[r2SCAN] tetragonal calcium lanthanum silver fluoride Ca2LaAgF8 in I4/mmm, no. 139: elastic constant (C11) = 129 GPa, elastic constant (C12) = 50.5 GPa, elastic constant (C13) = 58.4 GPa, elastic constant (C33) = 155 GPa, elastic constant (C44) = 29.4 GPa, elastic constant (C66) = 23.4 GPa
[r2SCAN] tetragonal intermetallic BaYMg2 in P4/mmm, no. 123: colour CIELAB (L*) = 75, colour CIELAB (a*) = 2, colour CIELAB (b*) = -7, colour CIELAB (C*) = 7